DFT results

The (010) surface of PdNiGeSi [P21/m] (5.1 Å film) was studied in DFT (PBEsol), where its surface energy equals 1.54 J m-2.